Calculated properties

According to HSE, V3Mo (Fm-3m) has a theoretical energy gap of 0.0 eV. According to HSE, the (11-20) facet of hexagonal LaScO<sub>3</sub> (P-6m2) (17.8 Å slab) has a surface formation energy of 1.7 J m⁻².